formula	system	functional	remark	phonon heat conductivity at a temperature of 200 K [W/(m K)]	phonon heat conductivity at a temperature of 400 K [W/(m K)]	phonon heat conductivity at a temperature of 600 K [W/(m K)]
magnesia (MgO)	Pt_Mg, neutral, 2 unpaired electrons, 1e20 defects/cm³	r2SCAN + T-matrix and Boltzmann transport	this method missed its lab check; leaves out scattering by the defect's spin or reorientation	50.4	29.1	19.6
4H-silicon carbide	Cr_Si, 4H polytype, hexagonal (h) Si site, neutral, 2 unpaired electrons, 1e20 defects/cm³, averaged over directions	r2SCAN + T-matrix and Boltzmann transport	this method missed its lab check; leaves out scattering by the defect's spin or reorientation	456	173	112